crystal & space group & system & functional & remark & average volume per atom [Å3/atom] \\
\hline
rhombohedral Cr3S6V & R-3 & - & HISS & not the ground state & 17.7 \\
rhombohedral AgSSeY & R-3m & - & MACE-MPA-0 (machine-learned potential) & - & 23.7 \\
WPtCu & P-6m2 & - & DFT-PBEsol & - & 13.9 \\
orthorhombic Ir2RhTa3Zr6 & Cmmm & (100)-plane biaxial strain: +2.25% & SG4 & - & 18.9 \\